Simulation summary

Crystal	Symmetry	Case	Functional	Remark	Energy of defect formation with the Fermi level at the gap centre [eV]
monoclinic PbTi2O6	C2/m	V_O, chemical potentials from equilibrium with the compound's decomposition products, position 4i, (x, y, z) = (0.35, 0, 0.89)	r2SCAN with HSE06 band edges	further charges may be stable	-0.45
rhombohedral Na3Sn2ClF6	R-3c	Sb_Sn, at the defect's most favorable μ limit	r2SCAN with HSE06 band edges	-	0.85
MgO	-	C_Mg, at the defect's most favorable μ limit	r2SCAN with HSE06 band edges	further charges may be stable	5.94
tetragonal AgCuZnSnTe4	I-4	Li_Zn, at the defect's most favorable μ limit	r2SCAN+rVV10 with HSE06 band edges	-	0.15
orthorhombic Ca2MgAs2	Cmc21	V_Ca, Wyck. 4a, frac. coords. 0 0.03 0, most defect-favoring growth limit	r2SCAN+rVV10 with HSE06 band edges	further charges may be stable	1.52
orthorhombic Mg2InSbN4	Pmn21	In_Sb, chemical potential limit: equilibrium with host decomposition phases	r2SCAN with HSE06 band edges	-	3.27
monoclinic Sr2ZnSbP	P21/m	Sb_P, at the defect's most favorable μ limit	r2SCAN+rVV10 with HSE06 band edges	-	0.82
Ge2S3	Pnma	S vacancy, site 4c at 0.27 0.25 0.71, in the growth that favours it most	r2SCAN+rVV10 with HSE06 band edges	further charges may be stable	0.97
alpha-Mg2V2O7	-	v_O, at (0.25, 0.14, 0.68), Wyckoff 4e, for the growth condition that minimizes the defect's E_f	r2SCAN with HSE06 band edges	further charges may be stable	1.55
Sr3Ga3SbSi2O14	P321	interstitial H, in the growth that favours it most	r2SCAN with HSE06 band edges	-	0.44
monoclinic Cu2TiSe3	C2/m	F_Se, 4i site at (0.09, 0, 0.84), under the growth conditions most favorable for the defect	r2SCAN with HSE06 band edges	further charges may be stable	1.54
triclinic Ba2YAlSe5	P-1	Al_Y, at the defect's most favorable μ limit	r2SCAN+rVV10 with HSE06 band edges	-	0.52